Simulation summary

Crystal  Case  Functional  Remark  Quadrupole coupling eQVzz/h of ⁴⁷Ti [MHz]  Field-gradient asymmetry η
4H-SiC  Be(Si)-Ti(Si) pair, 4H polytype, charge -1, spin 1/2, on the hexagonal site of Si and the quasi-cubic site of Si, about C1 symmetry, nucleus: Ti with 4 C at 1.95 to 2.06 Å, part of the defect, 4.42 Å from the atom with the most spin  HSE06  not checked against measurements  22.2  0.53